First-principles data

Te at the Sb position (TeSb) in Na₉Sb₂P in No. 12 (1 out of 4) was studied in GGA-PBE (remark: doubtful: it includes the strain energy of another functional's geometry), where its substitution energy equals -0.38 eV.

Within SevenNet-l3i5 (machine-learned potential), F at the O position (FO) (site 3 of 3) in Al₄CO₄ in No. 36 (1 out of 16) is found to have a substitution energy of 0.93 eV.

Within MACE-MPA-0 (machine-learned potential), P at the Ge position (PGe) in wurtzite Si₀.₅Ge₀.₅ in No. 186 (1 out of 24) is found to have a substitution energy of -0.18 eV.

As at the S position (AsS) in Mg₃SSeTe in No. 44 (1 out of 5) was studied in GGA-PBEsol, where its substitution energy equals 2.98 eV.